Computed values

The Al-N pair (Al on Cu's site and interstitial N) in cubic Cu (Fm-3m) (3.23 Å pair in a 108-site cell, 3 host atoms common to both first shells, N–Cu coordination number 6) was studied in DFT-r2SCAN (remark: not checked against measurements), where its binding energy E_b (positive values indicate an attractive interaction) equals -0.068 eV. The Ru-Ru pair (Ru on Al's site) in cubic Al (Fm-3m) (supercell of 108 sites, pair distance 3.12 Å, ideal sites 2.82 Å apart, 4 shared host neighbours) was studied in RPBE on rescaled r2SCAN geometries (remark: the same calculation in r2SCAN missed its lab check on indium's pairs in Cu and Ag; takes r2SCAN's k-mesh correction, which is too large for this functional; the interaction reaches far, so further shells and periodic images may matter; may not be converged with the k-mesh), where its binding energy E_b (positive values indicate an attractive interaction) equals 0.201 eV.